Simulation summary

We ran HSE on Mg on Hf's site next to Sr on Hf's site in HfZrO4 (Pc) (an ordered alloy, in its lowest form at each charge) (remark: not checked against measurements) and found that its Ω_rel at q = 0 is 12.4 Å^3, its slope of the defect formation energy versus biaxial strain in the (001) plane (tensile positive) for charge state 0 is -76 meV/% and its strain derivative of the defect formation energy under uniaxial tension along [100], charge state 0 is -7 meV/%.